Simulation summary

We ran HSEsol on InGa4PBi4 [#160] and found that its computed band gap is 0.0 eV. We ran SevenNet-0 (machine-learned potential) on KMgZnBO3Br2 [R3] and found that its formation energy per atom is -2.1 eV per atom. We ran PET-OMat-S (machine-learned potential) on Ni2Si3 [#194] and found that its V/N is 13 Å3/atom. We ran HSE12 on LaPtAl4Ge2 [R-3m] and found that its computed band gap is 0.0 eV. We ran AM05 on Pd5Sn [C2/m] (+3% biaxial strain in the (010) plane, other dimensions held) and found that its computed band gap is 0.0 eV. We ran DFT-LDA on ZrNi2Sn [P63/mmc] (on the lattice of ZrNi2Al) and found that its density of states within about 0.2 eV of the Fermi energy is 0.687 states/eV per atom. We ran DFT (PBEsol) on Rh3Sn [#139] (biaxially strained by -1% in the (100) plane) (remark: without LO-TO splitting) and found that its top zone-centre optical mode is 232 cm⁻¹. We ran DFT-LDA on KCs2F3 [I4/mmm] (remark: doubtful: it relaxed to a cell whose proportions differ from the given one's by over 8%) and found that its V/N is 27 Å3/atom. We ran r2SCAN meta-GGA on BiAlTe3 [#11] (remark: without LO-TO splitting) and found that its top zone-centre optical mode is 390 cm⁻¹. We ran DFT (PBEsol) on In3Ga3As4Bi2 [#156] and found that its elastic constant C33 is 90.31 GPa, its elastic constant C44 is 18.83 GPa, its Poisson's ratio (Voigt–Reuss–Hill average) is 0.312, its aggregate compressional wave velocity VP is 3.579 km/s, its isotropic aggregate VS is 1.871 km/s and its θD^el is 204.4 K. We ran r2SCAN meta-GGA on HfMoCo4 [F-43m] and found that its density of states within about 0.2 eV of the Fermi energy is 1.582 states/eV per atom, its isotropically averaged Drude plasma energy is 3.045 eV and its direction-averaged ρλ is 9.733 10⁻¹⁶ Ω m². We ran optB88-vdW on Hf2NbV5S12 [P1] (+2.4% biaxial strain in the (001) plane) and found that its computed minimum direct band gap is 0.527 eV. When NbZn2Al3 [P4/mmm] is calculated with r2SCAN meta-GGA, the formation energy per atom is -0.1 eV per atom. When BaAlZn2Ga2 [#164] is calculated with HSE06 hybrid DFT, the formation energy per atom is -0.2 eV per atom. When Ti2Rh [#227] is calculated with PET-OMat-S (machine-learned potential), the lowest optical phonon frequency at Γ (imaginary shown as negative) is -138.6 cm⁻¹. When TaV2C3 [#129] (same cell size and shape as TaNb2C3) is calculated with DFT-LDA, the density of states within about 0.4 eV of the Fermi energy is 0.634 states/eV per atom. When In2Ga2SSe3 [#6] is calculated with r2SCAN+D4, the hole effective mass mh* harmonically averaged over directions is 0.325 m_0. Measurements on unstrained TaNi2Al (Heusler, Fm-3m) find a band gap of 0 eV (a metal, no gap). When L21 TaNi2Al (biaxially strained by -0.5% in the (001) plane) is calculated with HSE06 hybrid DFT, the computed band gap is 0.0 eV. We ran DFT (PBEsol) on ScGe2 [Cmcm] (-1% biaxial strain in the (001) plane) and found that its lowest optical phonon frequency at Γ (imaginary shown as negative) is 90.79 cm⁻¹. When NaInSnF6 [#149] is calculated with DFT-LDA (remark: doubtful: it relaxed to a cell whose proportions differ from the given one's by over 8%), the V/N is 16 Å3/atom. When Ti2Rh2AsP [#115] is calculated with DFT (PBEsol) (remark: doubtful), the average high-frequency dielectric constant is 18.05 and the static refractive index n(0) averaged over directions is 4.248. We ran r2SCAN meta-GGA on CdGaSbTe [#160] and found that its formation energy per atom is -0.4 eV per atom. When pyrochlore Y2Hf2O7 is calculated with SevenNet-l3i5 (machine-learned potential), the formation energy per atom is -3.6 eV per atom. We ran DFT (PBEsol) on YScSe2 [#123] and found that its computed band gap is 0.0 eV. When Li2SrO2 [P-3m1] is calculated with DFT (PBEsol), the static relative permittivity is 12. When Zr3C2N [#164] is calculated with r2SCAN meta-GGA, the phonon contribution to the basal-plane electrical resistivity at 300 K is 10.56 μΩ·cm, the ρph(300 K) along c is 18.02 μΩ·cm, the dimensionless electron–phonon coupling λel-ph is 0.312 and the mean free path le of conduction electrons at 300 K is 13.95 nm. We ran DFT (PBEsol) on TiGeO4 [#113] and found that its V/N is 10 Å3/atom. We ran DFT (PBEsol) on Mg3Sc6Hf2Ti [#65] (remark: doubtful: it relaxed to a cell whose proportions differ from the given one's by over 8%) and found that its density of states within about 0.4 eV of the Fermi energy is 1.106 states/eV per atom, its G_VRH is 34.11 GPa, its E_VRH is 86.38 GPa, its maximum zone-centre phonon frequency ω_max of the modelled cell is 243.4 cm⁻¹, its energy relative to the composition-weighted average of MgSc2Hf and MgSc2Ti in their P4/mmm forms is 4.678 meV atom⁻¹ and its Poisson's ratio (Voigt–Reuss–Hill average) is 0.266. We ran HSE06 hybrid DFT on CdAu2Al [#123] (remark: without LO-TO splitting) and found that its top zone-centre optical mode is 167 cm⁻¹. When Hf3ZrC2N2 [P4mm] (on the lattice of Hf3TiC2N2) is calculated with BEEF-vdW, the computed band gap is 0.0 eV. When CaAuP [#194] is calculated with HSE06 hybrid DFT, the formation energy per atom is -0.9 eV per atom. When AsPO4 [#63] is calculated with r2SCAN meta-GGA, the conduction-band effective mass is 1.34 m_0.